At the RPBE ΔSCF on r2SCAN+rVV10 geometries level, a surface Ru atom (bonded to 9 Ru, and to N of the adsorbate; 0.1 Å above the adsorbate-free surface's top heavy atom) beside intact adsorbed Zr(NEtMe)4 on bare (0001)-oriented ruthenium surface (coverage 0.63 × 10¹⁴ cm⁻²) (remark: its lab check passed, but had no case like this) shows a Ru 3d5/2 core-level binding energy relative to EF (calibrated against one experimental peak) of 279.77 eV and a Ru 3d5/2 BE shift from the substrate signal of -0.23 eV.